Computed values

[r2SCAN meta-GGA] LaCuPb (space group P6₃/mmc): average volume per atom = 25.9 Å^3/atom
[r2SCAN+rVV10] ReO₃Cl (space group C2/m), spin-paired calculation: average volume per atom = 16.6 Å^3/atom